Calculated properties

| formula | space group | case | theory | remark | result |
|---|---|---|---|---|---|
| chalcopyrite CuAlTe2 | - | -0.75% uniaxial strain along [001] | DFT (r2SCAN) | - | V/N 27.3 A^3/atom |
| VMnIrRh | Pmmm | - | PET-OMat-S (machine-learned potential) | without LO-TO splitting | ω_max(Γ) 238 1/cm |
| Sc2CrPt9 | P4/mmm | - | DFT (r2SCAN) | - | a 3.956 Å; cell length c 11.89 Å; density ρ 16.93 g/cc; average nearest-neighbor distance ⟨dNN⟩ 2.783 Å |
| SnH4 | I-43m | - | HSE06+D3 | - | calculated min. direct gap 7.099 eV; hole effective mass mh* harmonically averaged over directions 1.054 m0 |
| Ru3CoAl4 | I4/mmm | +0.5% biaxial strain in the (110) plane | MACE-MPA-0 (machine-learned potential) | - | V/N 13.3 A^3/atom |
| BaBe2ZnB2O6F2 | P-3 | at 8 GPa | HSE06+BSE | - | binding energy Eb of the lowest-energy direct exciton 1.346 eV; RI at 589 nm (incl. excitons) 1.779 |
| Fr3KBr4 | Cmmm | +1.5% uniaxial strain along [010] | DFT-PBEsol | - | effective mass of electrons 0.34 m0 |
| HfPt2S6 | C2/m | - | r2SCAN+D3(BJ) | - | hole effective mass mh* harmonically averaged over directions 0.797 m0 |
| Fe5Sn | P-3m1 | -1.5% biaxial strain in the (0001) plane | DFT-PBEsol | - | V/N 12.2 A^3/atom |
| SrCdTi2N4 | P4mm | - | WC | doubtful: the gap is so narrow that the bands may be inverted | hole effective mass mh* harmonically averaged over directions 0.391 m0 |
| Cu4LiAl | C2/m | - | DFT (r2SCAN) | - | V/N 12.0 A^3/atom |
| In3Ga2PAs4 | Cm | - | PBEsol+D3 | - | V/N 25.4 A^3/atom |
| AgBC4N4 | P-43m | -0.8% uniaxial strain along [001] | hybrid DFT (HSE06) | doubtful | hole effective mass mh* harmonically averaged over directions 5.019 m0 |
| BaSr5O6 | C2/m | - | DFT-PBEsol | - | E_f -2.79 eV atom⁻¹ |
| BiSF | P63mc | on the lattice of BiSeF | TASK | - | hole effective mass mh* harmonically averaged over directions 0.917 m0 |
| C18H10Cl2O2Se2 | P-1 | - | r2SCAN+rVV10 | - | V/N 11.2 A^3/atom |